TaNb$_2$CO$_2$ (space group Cm), +1% [010] uniaxial strain by DFT (PBE) -> V/N 11.4 Å3/atom
Ta$_2$O$_5$ (space group Cmmm), relaxed from Cmmm by DFT (PBE) -> wavenumber of the lowest-lying optical phonon at the Brillouin zone centre (negative if imaginary) -37.79 cm-1, ε$_∞$ (isotropic average) 5.354 [measured: Ta2O5 (phase not stated): electronic permittivity = 4.84 (refractive index squared)]